Calculated properties

Ziman's formula (on r2SCAN's electron-phonon coupling, with PBEsol's spin-orbit correction) gives intermetallic RuAuBe2 (Fm-3m) a (1/ρ)(dρ/dT) of the phonon-limited resistivity at 300 K in r2SCAN with any SOC correction of 0.428 % per K.
DFT (PBEsol) gives BaTi4O9 (Pmmn) (temperature: 300) a lattice thermal conductivity κl parallel to c at T = 300 K from Boltzmann transport calculations with the PBEsol functional of 1.59 W/(m·K). When it is measured, the thermal conductivity is 0.02 W/(cm K) (ceramic, 298 K).
ensemble Monte Carlo (on r2SCAN's valleys corrected by HSE06, with an input set by hand) predicts that calcium indium phosphide (CaIn2P2) (P6_3/mmc) (bands: hse06, direction: fastest, kelvin: 300, field: 100, length: 50, height: 0.8) (remark: with an input chosen by hand) has a maximum of the electron velocity–field curve of 1.39 10⁷ cm/s, a field strength at which the electron drift velocity rises to 90% of its maximum of 43 kV/cm, an electron velocity roll-off from the peak field Ep to 2E_p of 20 %, an electron drift velocity under an applied field of 100 kV/cm of 1.25 10⁷ cm/s, an average energy per electron in an electric field of 100 kV/cm of 0.344 eV and a mean electron velocity over the first 50 nm of travel (E = 100 kV/cm) of 1.79 10⁷ cm/s.
r2SCAN meta-GGA gives Sr2GeSe4 (Ama2) a formation enthalpy of -1.5 eV atom⁻¹.
HSE06 hybrid DFT gives magnesium indium sulfide (Mg2In2S5) (P-3m1) a calculated min. direct gap of 2.13 eV and a calculated band-gap energy (incl. SOC) of 2.10 eV.
Ziman's formula (on r2SCAN's electron-phonon coupling, with PBEsol's spin-orbit correction) predicts that lutetium niobium boride (LuNb2B4) (Immm) has a temperature coefficient of the phonon-limited resistivity at 300 K of 0.476 % per K.
HSE06+D3 predicts that tin tungsten oxide (Sn2WO5) (P2_1/c) has an average volume per atom of 16 Å³ per atom.
r2SCAN meta-GGA predicts that Ni14GaSn (P4/mmm) (remark: the magnetic order is undecided) has a largest atomic magnetic moment of 0.95 Bohr magnetons, a net magnetization of 0.53 T, an unsigned degree of spin polarisation at EF of 73 % and an E(lowest non-FM order) − E(FM) of 2 meV per magnetic atom.